First-principles data

When SrPb2As2 (P-3m1) is calculated with r2SCAN+rVV10, the computed band gap is 0.13 eV.

We ran r2SCAN+rVV10 on ScVO8Se2 (P21/c, No. 14) and found that its computed band gap is 3.01 eV.

When thortveitite-type Mg2As2O7 (C2/m) is calculated with hybrid DFT (HSE06), the computed band gap is 5.56 eV.

When perovskite-type NbRbO3 (Amm2, No. 38) is calculated with hybrid DFT (HSE06), the computed band gap is 4.07 eV.

When RaSbO3 (Fm-3m) is calculated with hybrid DFT (HSE06), the computed band gap is 1.44 eV.

When ReSr2LiO6 (R-3, No. 148) is calculated with hybrid DFT (HSE06), the computed band gap is 3.30 eV.

When anti-CdI2-type Ti2O is calculated with DFT (r2SCAN), the computed band gap is 0.00 eV.

We ran hybrid DFT (HSE06) on NiScAs (Pnma, No. 62) and found that its computed band gap is 0.00 eV.

We ran hybrid DFT (HSE06) on Rb2CsI6Br (C2/m, No. 12) and found that its computed band gap is 2.43 eV.

We ran hybrid DFT (HSE06) on LiSr2CuP2 (Pmmn) and found that its computed band gap is 1.35 eV.

We ran hybrid DFT (HSE06) on SnNa2I4 (Cmcm, No. 63) and found that its computed band gap is 2.01 eV.

We ran hybrid DFT (HSE06) on Na4CuAuAs2 (Pmma) and found that its computed band gap is 0.36 eV.

We ran hybrid DFT (HSE06) on NaNO3 (Cc) and found that its computed band gap is 5.22 eV.

We ran hybrid DFT (HSE06) on TaI2Cl2 (Immm, No. 71) and found that its computed band gap is 2.00 eV.

When ScRbTe4 (P4/nbm, No. 125) is calculated with r2SCAN+rVV10, the computed band gap is 0.10 eV.

When K2NbO4H (Cm, No. 8) is calculated with DFT (r2SCAN), the computed band gap is 2.32 eV.

When AgC2N3 (P3121, No. 152) is calculated with r2SCAN+rVV10, the computed band gap is 3.48 eV.

We ran DD-RSH-CAM on CaLi2Na2P2 (R-3m, No. 166) and found that its computed band gap is 2.25 eV.

When GaCuI4 (I-4, No. 82) is calculated with hybrid DFT (HSE06), the computed band gap is 2.76 eV.

We ran hybrid DFT (HSE06) on Cs2GeI3Cl (Cmc21, No. 36) and found that its computed band gap is 2.33 eV.

We ran hybrid DFT (HSE06) on RbHI2 (I4/mcm, No. 140) and found that its computed band gap is 4.72 eV.

We ran DFT (r2SCAN) on Pa2CN2 (P-3m1, No. 164) and found that its computed band gap is 0.85 eV.

When BAsO4 (P2/c, No. 13) is calculated with DFT (r2SCAN), the computed band gap is 5.17 eV.

When Nd3LuN4 (P4/mmm) is calculated with hybrid DFT (HSE06) (remark: 4f levels left out), the computed band gap is 0.56 eV.